With r2SCAN+U, we obtain for LaCuTc2O6 in P4_2/nmc a D_calc of 7.06 g/cc and an E_compound − E_competing phases of 69 meV atom⁻¹.